Q: What does r2SCAN+U give for TbMnO3 (Pnma)?
A: The hole effective mass along b is 1.9 m_0, the a-axis hole effective mass is 2.6 m_0 and the mh* (∥ c) is 4.3 m_0.

Q: What does r2SCAN+rVV10 give for cubic RbAg3HfSe4 (#215)?
A: The VBM-referenced center of mass of the occupied Se 4p partial DOS is -2.43 eV.

Q: What does r2SCAN meta-GGA give for tetragonal Ni6ZnAl (#123)?
A: The magnetization is 0.31 T and the degree of spin polarisation at the Fermi energy is -60 %.

Task: estimate the r2SCAN+rVV10 result for triclinic MgIn4Bi3 (#2).
Answer: n(In 5s) per atom summed over filled states 1.4, band center ε_5s − EF of occupied In states -4.93 eV, n(In 5p) per atom summed over filled states 1.8, n(Bi 6s) per atom summed over filled states 1.8, band center ε_6s − EF of occupied Bi states -10.74 eV and n(Bi 6p) per atom summed over filled states 3.3

Task: estimate the r2SCAN meta-GGA result for tetragonal Nb5Ga2Al (#140).
Answer: mean ε2 over 800–2500 nm (interband only, no Drude term) 34

Q: What does r2SCAN+U give for triclinic SrMn2(PO4)2 (#2)?
A: The bulk/shear modulus ratio is 2.84, the speed of sound (longitudinal) is 5.75 km/s, the shear wave velocity is 2.82 km/s, the average sound speed v_avg is 3.16 km/s, the characteristic Debye temperature Θ is 398 K and the κL,min is 1.1 W/m-K.

Task: estimate the r2SCAN meta-GGA result for orthorhombic PrRh2Sn4 (#62).
Answer: ρλ along the worst axis 83.5 ×10⁻¹⁶ Ω m²

Task: estimate the r2SCAN+rVV10 shifted to the HSE06 gap result for monoclinic Tl3PrNd2Se6 (#12).
Answer: index of refraction for b-polarized light (589 nm) 3.00, index of refraction for a-polarized light (589 nm) 3.00 and RI (λ = 589 nm, ⊥ ab plane) 3.04

Q: What does r2SCAN+rVV10 give for Ba3Zn2Bi2Sb2 (C2/m)?
A: The second-order elastic constant C44 is 28.2 GPa, the second-order elastic constant C55 is 23.6 GPa, the second-order elastic constant C66 is 19.1 GPa, the second-order elastic constant C15 is 7.0 GPa, the second-order elastic constant C25 is 3.1 GPa and the second-order elastic constant C35 is 1.6 GPa.

Task: estimate the r2SCAN+rVV10 shifted to the HSE06 gap result for NaLiSr2Br6 (R3).
Answer: ordinary refractive index at 589 nm 1.77 and refractive index along the c axis at 589 nm 1.76

Q: What does r2SCAN meta-GGA give for EuB2Se4 (I422)?
A: The absolute value of eQV_zz/h at the boron nucleus is 0.150 MHz, the max. NQR freq. (B) is 0.078 MHz, the Vzz at the Se nucleus is -25.5 ×10²¹ V/m² and the electric field gradient asymmetry η at the selenium nucleus is 0.69.

Task: estimate the HSE06 hybrid DFT result for monoclinic (C10H10N2I)(PF6) (#12).
Answer: calculated VBM–CBM gap 4.7 eV

Q: What does r2SCAN meta-GGA give for orthorhombic Y3Pd2Ag2 (#65)?
A: The ρλ along the worst axis is 19.1 ×10⁻¹⁶ Ω m².

Task: estimate the r2SCAN+rVV10 result for the 193Ir Mössbauer spectrum of Ba6IrP2Br3 (C2/m).
Answer: δ(Ir) relative to metallic Ir 3.32 mm/s

Task: estimate the r2SCAN meta-GGA result for SrMgAu2Ga (I-4m2).
Answer: Sr-4d N(EF) per eV per Sr atom 0.69, Au-5d N(EF) per eV per Au atom 0.083, Ga-4s N(EF) per eV per Ga atom 0.070 and Ga-4p N(EF) per eV per Ga atom 0.76

Task: estimate the r2SCAN meta-GGA result for orthorhombic Rh3Ga (#44).
Answer: imaginary dielectric function ε2 (interband only) at 0.5 eV 112, imaginary dielectric function ε2 (interband only) at 0.75 eV 79, imaginary dielectric function ε2 (interband only) at 1 eV 62, imaginary dielectric function ε2 (interband only) at 1.25 eV 53, imaginary dielectric function ε2 (interband only) at 1.5 eV 42 and imaginary dielectric function ε2 (interband only) at 2 eV 29

Task: estimate the r2SCAN meta-GGA result for monoclinic La4Ag3In2 (#12).
Answer: intraband plasma frequency 1.96 eV, r.m.s. Fermi speed 2.60 ×10⁵ m/s, bulk resistivity × electron mean free path 36.9 ×10⁻¹⁶ Ω m², lowest plasma frequency ωp 1.76 eV, maximum Drude plasma frequency 2.16 eV and resistivity scaling figure of merit ρλ for the best axis 32.2 ×10⁻¹⁶ Ω m²

Task: estimate the HSE06 hybrid DFT result for orthorhombic K2Zn3SiAs4 (#21).
Answer: calculated Eg^dir 0.97 eV and calculated fundamental gap including spin–orbit effects 0.90 eV

Q: What does r2SCAN meta-GGA give for orthorhombic LaMg5Pt2 (#71)?
A: The ρλ along the worst axis is 19.0 ×10⁻¹⁶ Ω m².

Task: estimate the r2SCAN+U result for Cs2NaCrO4 (P21).
Answer: magnetization 0.076 T

Task: estimate the r2SCAN meta-GGA result for WRuB4 (P-6m2).
Answer: ΔEf -0.3 eV/atom

Task: estimate the r2SCAN meta-GGA result for CdZnSeS (P3m1).
Answer: average partial charge on cadmium by Bader partitioning 0.82 e, average partial charge on zinc by Bader partitioning 0.95 e, average partial charge on selenium by Bader partitioning -0.82 e and average partial charge on sulfur by Bader partitioning -0.96 e

Q: What does r2SCAN meta-GGA give for monoclinic rubidium aluminum sulfate (#12)?
A: The Vzz at the Rb nucleus is -2.83 ×10²¹ V/m², the electric field gradient asymmetry η at the rubidium nucleus is 0.55, the absolute value of eQV_zz/h at the rubidium nucleus is 9.12 MHz, the max. NQR freq. (Rb) is 4.79 MHz, the Vzz at the Al nucleus is 0.46 ×10²¹ V/m² and the electric field gradient asymmetry η at the aluminum nucleus is 0.28.

Q: What does r2SCAN meta-GGA give for Ba5Mg4Ag4 (I4/m)?
A: The reflectivity (450 nm) is 57 %, the reflectivity (550 nm) is 64 %, the reflectivity (633 nm) is 65 % and the reflectivity (650 nm) is 64 %.